1. HgPd5Se (P4/mmm): r2SCAN field gradient Vzz (Hg) -0.79 ×10²¹ V/m², field gradient's asymmetry (Hg) 0.00, quadrupole coupling size (Hg) 7.35 MHz, highest NQR line (Hg) 3.67 MHz